{"compound": "La6AsS5", "space_group": "C2/m, monoclinic", "method": "r²SCAN+rVV10", "⟨q_Bader⟩(La) [e]": 1.60, "⟨q_Bader⟩(As) [e]": -1.81, "⟨q_Bader⟩(S) [e]": -1.55}
{"compound": "Mg2Pd4Pt2P", "space_group": "I4/mmm, tetragonal", "method": "r2SCAN meta-GGA", "Vzz at the Mg nucleus [×10²¹ V/m²]": 0.37, "electric field gradient asymmetry η at the magnesium nucleus": 0.00, "magnitude of the Mg quadrupole coupling constant [MHz]": 1.77, "highest zero-field quadrupole resonance frequency of the Mg nuclei [MHz]": 0.530, "Vzz at the P nucleus [×10²¹ V/m²]": -2.11, "electric field gradient asymmetry η at the phosphorus nucleus": 0.00}
{"compound": "K2Na3AuO4", "space_group": "C2/m", "method": "r2SCAN meta-GGA", "B/G": 3.06, "longitudinal wave speed cL [km/s]": 4.14, "shear sound velocity [km/s]": 1.98, "average sound velocity [km/s]": 2.22, "θD [K]": 260, "κph,min [W/(m·K)]": 0.69}
{"compound": "CsCuCo2Cl8", "space_group": "R-3, rhombohedral", "method": "r²SCAN+U+rVV10", "⟨V_Bader⟩(Cs) [Å3]": 36.1, "⟨V_Bader⟩(Cu) [Å3]": 9.5, "⟨V_Bader⟩(Co) [Å3]": 12.5, "⟨V_Bader⟩(Cl) [Å3]": 28.0}
{"compound": "Y3Ru2Hg", "space_group": "P4/mmm", "method": "r2SCAN meta-GGA", "plasma frequency [eV]": 5.14, "root-mean-square Fermi velocity [×10⁵ m/s]": 6.08, "figure of merit ρ0λ [×10⁻¹⁶ Ω m²]": 12.1, "smallest intraband plasma frequency [eV]": 5.14, "largest principal value of ωp [eV]": 5.15, "ρλ product along the best axis [×10⁻¹⁶ Ω m²]": 11.8}
{"compound": "Y2CuAs2", "space_group": "P63/mmc", "method": "r2SCAN meta-GGA", "⟨V_Bader⟩(Y) [Å3]": 15.7, "⟨V_Bader⟩(Cu) [Å3]": 15.6, "⟨V_Bader⟩(As) [Å3]": 29.0}
{"compound": "KLa4Te5", "space_group": "Immm, orthorhombic", "method": "r²SCAN+rVV10", "reflectivity at 450 nm [%]": 20, "reflectivity at 550 nm [%]": 14, "reflectivity at 633 nm [%]": 17, "reflectivity at 650 nm [%]": 18}
{"compound": "EuCuSb", "space_group": "P6_3/mmc, hexagonal", "method": "r2SCAN meta-GGA", "plasma frequency [eV]": 1.52, "root-mean-square Fermi velocity [×10⁵ m/s]": 2.95, "figure of merit ρ0λ [×10⁻¹⁶ Ω m²]": 68.7, "smallest intraband plasma frequency [eV]": 0.76, "largest principal value of ωp [eV]": 1.78, "ρλ product along the best axis [×10⁻¹⁶ Ω m²]": 51.4}
{"compound": "C13H13F3N2O4S", "space_group": "P-1, triclinic", "method": "r²SCAN+rVV10", "nearest-neighbour C–H distance [Å]": 1.08, "nearest-neighbour C–O distance [Å]": 1.22, "nearest-neighbour C–F distance [Å]": 1.34, "nearest-neighbour C–N distance [Å]": 1.35, "C–C nearest-neighbor distance [Å]": 1.37, "nearest-neighbour O–S distance [Å]": 1.45}
{"compound": "C26H14Cl2N2O4", "space_group": "P-1", "method": "r²SCAN+rVV10", "C24 [GPa]": 3.4, "C25 [GPa]": -0.8, "C26 [GPa]": -1.3, "C34 [GPa]": 44.3, "C35 [GPa]": 19.1, "C36 [GPa]": 2.3}
{"compound": "Rh3Zn2Sn", "space_group": "P-3m1, trigonal", "method": "r2SCAN meta-GGA", "Sn 5p orbital occupancy per atom": 2.8, "tin 5p band centre (filled states only, Fermi level at zero) [eV]": -4.41}
{"compound": "TiCo4Al3", "space_group": "I4/mmm, tetragonal", "method": "r2SCAN meta-GGA", "bare Drude plasma energy [eV]": 3.90, "lowest unscreened intraband plasma energy over electric-field directions [eV]": 0.78, "lowest plasmon excitation energy [eV]": 18.29, "solar energy absorption of an opaque layer [%]": 50, "daylight transmittance of a 10 nm film [%]": 25, "spectral width of the hyperbolic regime [eV]": 0.57}